1. Ga2PSb in I-42d, (110) surface, 16.3 Å film: PBEsol+D3(BJ) (remark: doubtful: it includes the strain energy of another functional's geometry) surface energy 1.00 J/m2
2. MgSc2SnO6 in P-3m1: LDA calculated direct band gap 0.742 eV
3. PtNiAl2 in Fm-3m, (110) surface, 6.3 Å film: PBEsol work function 4.81 eV
4. Cd2HgSeTe2 in P3m1, neutral Hg-on-Cd antisite (next to 4 Te), 36-atom cell, from the pure elements: PBEsol ΔE$_f$ 0.48 eV
5. HfMoPt$_4$Si$_6$ in No. 6, Si-site Ga (next to 2 Hf, 2 Mo and 2 Pt), 1 in 12: r²SCAN D(E) averaged from about 0.4 eV below to about 0.4 eV above E$_F$ 0.296 states/eV per atom
6. SrPd4In in F-43m, neutral Sr-on-In antisite, 24-atom cell, from the pure elements: BEEF-vdW ΔE$_f$ -0.76 eV
7. MgRuAs in No. 62, neutral Ru vacancy, 24-atom cell: HSE06 D(E) averaged from about 0.4 eV below to about 0.4 eV above E$_F$ 0.321 states/eV per atom
8. SrZrO3 in Pnma, Lu substituting for Sr, 1 in 8: r²SCAN length of lattice vector a 5.840 angstrom, cell parameter along the b axis 8.171 angstrom, length of lattice vector c 5.746 angstrom, ⟨d$_{NN}$⟩ (dopant site, 8-fold coordination) 2.500 angstrom, per-atom volume change ΔV/V$_0$ -1.268 %